DFT results

r2SCAN on HSE06 geometries gives the P–vacancy complex (PC–VC) in 4H-SiC (4H polytype, charge +2, spin 1/2, on the quasi-cubic site of C and the quasi-cubic site of C, about C1 symmetry, nucleus: Si with 3 C at 1.84 to 1.88 Å, 3.23 Å from the atom with the most spin) a Voronoi spin population of the atom of 0.179 electrons. r2SCAN on HSE06 geometries gives C on Si's site next to Ga on Si's site in alpha-quartz SiO2 (P3221) (charge 0, spin 1/2, about C1 symmetry, nucleus: Si with 4 O at 1.61 to 1.62 Å, 3.52 Å from the atom with the most spin) a Voronoi spin population of the atom of 0.000 electrons.